In2SeS5 (space group P1) by r2SCAN+rVV10, without spin-orbit coupling, at 300 K => DOS effective mass of electrons m$_{de}$ 5.52 m_0, valence-band DOS effective mass 4.49 m_0
BaInAlSe4 (space group P4/nbm) by r2SCAN+rVV10, without spin-orbit coupling, at 300 K => DOS effective mass of electrons m$_{de}$ 0.32 m_0, valence-band DOS effective mass 2.24 m_0